DFT results

Task: estimate the PBEsol result for Y4Ru3Rh [P4/mmm].
Answer: density of states within about 0.4 eV of the Fermi energy 0.718 states/eV per atom

Q: What does r2SCAN+SOC give for a (100)-oriented surface of BaAuAgGe2 [I-4m2] (d_slab = 6.9 Å)?
A: The electron work function is 3.7 eV.

Q: What does PBEsol give for a (11-20)-oriented surface of Sn2AsTe [R-3m] (d_slab = 4.2 Å)?
A: The density of states within about 0.2 eV of the Fermi energy is 0.289 states/eV per atom.

Task: estimate the SCAN+rVV10 result for RuBiSb [P21/c] (remark: doubtful: the gap is so narrow that the bands may be crossed or inverted).
Answer: computed minimum direct band gap 0.377 eV

Q: What does r2SCAN give for a (110)-oriented surface of NbO-type tungsten mononitride (d_slab = 3.9 Å)?
A: The mean nearest-neighbour (NN) spacing is 1.924 Å, the slab thickness between the outermost nuclei is 2.586 Å and the minimum distance between any two atoms is 1.906 Å.

Q: What does HSE06 give for Cd2Si2Sb3As [C2]?
A: The formation energy is 0.0 eV atom⁻¹.

Task: estimate the r2SCAN result for a neutral Mg vacancy in KMgCuS2 [P2/c] (40-atom cell, from the pure elements).
Answer: E_f 4.8 eV

Task: estimate the PBEsol result for Hf4ZrTiN4O6 [Cm].
Answer: cell volume per atom 14 Å³ per atom

Task: estimate the r2SCAN result for Bi incorporated on the Si sublattice in Zn2SnSiN4 [Pmn21] (1 out of 4).
Answer: energy of substitution 6.8 eV

Q: What does WC give for Li2SrAsH [Cmcm]?
A: The bulk elastic modulus is 39 GPa.

Task: estimate the SG4 result for RuCu3Al6 [P3m1].
Answer: density of states within about 0.4 eV of the Fermi energy 0.222 states/eV per atom

Q: What does PET-MAD-S 1.6 (machine-learned potential) give for a (11-20)-oriented surface of C40 tantalum digermanide (d_slab = 9.1 Å)?
A: The surface formation energy is 1.6 J/m2.